Simulation summary

| Crystal | Space group | Case | Theory | Remark | Result | measured |
|---|---|---|---|---|---|---|
| Ca5As3H | P63/mcm | -1% biaxial strain in the (0001) plane | GLLB-SC | - | hole eff. mass (directional harmonic avg.) 0.254 m_0 | - |
| Bi2Sn2Pb4O13 | Imm2, #44 | - | DFT (PBE) | doubtful: it includes the strain energy of another functional's geometry | formation energy from the elements -1.16 eV per atom | - |
| CuK2Sb | Cmcm, #63 | (001) plane strained biaxially by +1% | r2SCAN meta-GGA | - | average volume per atom 32.9 Å^3/atom | - |
| HfO2 | P42/nmc | - | GW (G0W0 from PBE) | - | computed band gap Eg 6.30 eV | HfO2 (phase not stated): band gap = 5.8 eV (approximate) |